Computed values

According to ωB97M-V/SMD//B3LYP-D4, the fifth transition state in the aqueous cleavage of the Si-O bond of Si(OH)3-OSi(CH3)3 (a cluster model of a silylated oxide or low-k film) by H3PO4 (3 further explicit waters, etchant at 1 mol/L, associative path; at this point: Si-O breaks) has a WBI(Si–O_leaving) of 0.23, an IAO charge on the central Si atom of 1.91 e and a charge of the departing O atom in the intrinsic atomic orbital basis of -0.85 e.

At the ωB97M-V/SMD//B3LYP-D4 level, the first transition state (TS1) in the aqueous reaction of F⁻ with Si(OH)₂F-OSiH₃ (SiO₂ model cluster, Si-O scission) (2 further explicit waters, etchant at 1 mol/L, associative path; at this point: Si-F forms) shows a WBI(Si–O_leaving) of 0.71, an IAO charge on the central Si atom of 1.97 e, a charge of the departing O atom in the intrinsic atomic orbital basis of -1.02 e and a Wiberg bond order of the Si–F bond being formed of 0.17.